DFT results

crystal & symmetry & case & method & remark & result \\
\hline
TiIrCoAl & P4mm & - & HSE06 hybrid DFT & - & density of states within about 0.2 eV of the Fermi level 0.312 states/eV per atom; mean Fermi velocity 4.353 10⁵ m/s \\
η-Ti$_{3}$N$_{2}$(11$\bar{2}$0) & R$\bar{3}$m & 8.9 Å thick & r2SCAN meta-GGA & - & density of states within about 0.2 eV of the Fermi level 0.556 states/eV per atom \\
CuGe$_{2}$As$_{3}$(010) & Imm2 & 17.7 Å thick & r2SCAN+SOC & - & density of states within about 0.2 eV of the Fermi level 0.161 states/eV per atom \\
MgRh$_{2}$Zn$_{2}$ & - & thin film exposing the (100) face, with a thickness of about 14 Å, orientation given in the ordered crystal's own axes & r2SCAN meta-GGA & - & density of states within about 0.2 eV of the Fermi level 0.410 states/eV per atom \\
Ag$_{3}$Al & C2/c & - & HSE06 hybrid DFT & - & density of states within about 0.2 eV of the Fermi level 0.228 states/eV per atom \\
MgZrAl(10$\bar{1}$0) & P$\bar{6}$2m & 20.4 Å thick & HSE06 hybrid DFT & - & density of states within about 0.2 eV of the Fermi level 0.576 states/eV per atom \\
Ti$_{3}$VC$_{2}$Sb$_{2}$(11$\bar{2}$0) & P3m1 & 4.8 Å thick & DFT-LDA & - & density of states within about 0.2 eV of the Fermi level 0.651 states/eV per atom \\
ZrRhAg2 & I4/mmm & (100) surface, 7.6 Å film & HSEsol & - & density of states within about 0.2 eV of the Fermi level 0.353 states/eV per atom \\
VNiSi & Pnma & (100) surface, 5.9 Å film & DFT (PBEsol) & - & density of states within about 0.2 eV of the Fermi level 0.751 states/eV per atom \\
VW2Si6 & I4/mmm & (110) surface, 6.7 Å film & HSE06 hybrid DFT & - & density of states within about 0.2 eV of the Fermi level 0.495 states/eV per atom \\
MgGa5 & C2/m & (010) surface, 8.0 Å film & TASK & - & density of states within about 0.2 eV of the Fermi level 0.323 states/eV per atom \\
TaRuSi(010) & P2$_{1}$/m & 3.7 Å thick & r2SCAN+SOC & - & density of states within about 0.2 eV of the Fermi level 0.736 states/eV per atom \\
Sc$_{2}$NiAl(110) & P4/mmm & 6.8 Å thick & HSEsol & - & density of states within about 0.2 eV of the Fermi level 0.564 states/eV per atom \\
AgSb$_{2}$Te$_{4}$ & R$\bar{3}$m & free-standing 2D crystal, number of layers: 1 & PBEsol+D3(BJ) & - & density of states within about 0.2 eV of the Fermi level 0.466 states/eV per atom \\
4H-Ag & P63/mmc & (10-11) surface, 6.6 Å film & MS-PBEl & - & density of states within about 0.2 eV of the Fermi level 0.323 states/eV per atom \\
CoCu$_{2}$ & P2/m & - & DFT (PBEsol) & - & density of states within about 0.2 eV of the Fermi level 0.818 states/eV per atom; spin polarisation near the Fermi level -59.87 %; shear modulus (Hill average) 69.09 GPa; Young's modulus (Hill average) 184.4 GPa; largest spin moment on one atom 1.613 μB; Poisson's ratio (Hill average) 0.335 \\
WO$_{2}$(110) & Fm$\bar{3}$m & 3.5 Å thick & HSE06 hybrid DFT & - & density of states within about 0.2 eV of the Fermi level 0.310 states/eV per atom \\
ZnAl(100) & P4/nmm & 7.0 Å thick & HSE06 hybrid DFT & doubtful & density of states within about 0.2 eV of the Fermi level 0.360 states/eV per atom \\
fluorite-type NiSi$_{2}$(311) & - & 4.9 Å thick & r2SCAN meta-GGA & - & density of states within about 0.2 eV of the Fermi level 0.403 states/eV per atom \\
SrAu$_{2}$Ge$_{2}$(110) & P4/nmm & 6.7 Å thick & r2SCAN+SOC & - & density of states within about 0.2 eV of the Fermi level 0.537 states/eV per atom \\
SrSb$_{2}$(110) & P2$_{1}$/m & 12.7 Å thick & EV93 & - & density of states within about 0.2 eV of the Fermi level 0.470 states/eV per atom \\
TiGe & Cmcm & (001) surface, 12.8 Å film & r2SCAN+SOC & - & density of states within about 0.2 eV of the Fermi level 0.468 states/eV per atom \\
Mg$_{2}$Pd$_{3}$Zn$_{4}$ & C2/m & - & DFT (PBEsol) & - & density of states within about 0.2 eV of the Fermi level 0.298 states/eV per atom \\
Cu2STe & I-42d & (110) surface, 3.9 Å film & DFT-LDA & - & density of states within about 0.2 eV of the Fermi level 0.902 states/eV per atom \\